At the ωB97M-V//ωB97X-D3(BJ) level, the gas-phase dissociative ionization e⁻ + AsMe2(SiMe3) → AsMe(SiMe3)⁺ (rearranged) + CH3 + 2 e⁻ (remark: not checked against measurements) shows a thermochemical threshold at 0 K of 9.85 eV. At the r²SCAN with HSE06 band edges level, Li_{i} in distorted-rutile NbO2 (I41/a) (using elemental reference phases for the atomic chemical potentials) (remark: a lower state may be missing; not checked against measurements) shows a formation energy (E_F = E_g/2) of -1.15 eV and an energetically most favorable charge state, Fermi level halfway between VBM and CBM of 1 e. At the GGA-PBEsol level, the band of the rock of CH3 bonded to Si (mixed with the antisymmetric Si-C stretch of CH3 bonded to Si; the 2nd highest in wavenumber of 3 such; 2 modes per cell) at the reacting site after the step SiMe3(NMe2) → SiMe3* + NMe2* on clean GaAs(110) (in-plane cell area of 1.4 nm²) (remark: not checked against measurements; the product may have lower forms) shows an IR band intensity per simulation cell (electric field along the surface normal) of 0.9 km/mol. At the optB86b-vdW on r²SCAN geometries level, Zn_{Ta} in Ta (P42/mnm) (most stable of the symmetry-inequivalent sites) (remark: not checked against measurements) shows a Zn defect formation energy (reference: elemental bulk Zn) of -0.02 eV. According to B3LYP-D4/C-PCM with no outer waters, aqueous [Rh(C3H4N2)(H2O)5]³⁺ (octahedral, singlet, ligand bound by 1 ring N, protonated at ring N; ligand, in any protonation state: pyrazole) has a distance from the Rh center to the ligand's coordinated ring nitrogen of 1.997 Å, a length of the shortest Rh–OH₂ bond of 2.043 Å and a longest Rh–OH2 bond length of 2.084 Å. At the RPBE on r²SCAN+rVV10 geometries level, the TiN/o-Hf0.5Zr0.5O2/TiN stack in short circuit ((001)-oriented Pca2_1 film, Ti-terminated (111) electrodes) (8 cation planes thick, ordered alloy, rock-salt TiN strained to fit the film, single domain, polarization counted from cubic fluorite, with Ge in place of all the outermost cations at its top interface, at the top electrode) (remark: the same calculation in r2SCAN+rVV10 missed its lab check; an interface reacted; includes any change in the interface's bonding) shows a change in electron barrier height on polarisation reversal (pointing away from the electrode minus towards it) of 0.56 eV. According to r²SCAN+rVV10, a single P adatom on clean AlN(10-10) (remark: this method missed its lab check on barriers; the search for paths was incomplete; assumes that the spin changes freely along the path) has an E_d (hopping, easiest direction) of 1.318 eV. At the DD-r²SCAN level, Ta_{Hf}-La_{Hf} in polar orthorhombic HfO2 (Pca21) (lowest-energy configuration for each charge state) (remark: not checked against measurements) shows a relaxation volume in charge state -1 with the Fermi level at the valence band maximum of 13.2 Å³ and a charge-state -1 relaxation volume, Fermi level pinned to the conduction band edge of 11.4 Å³.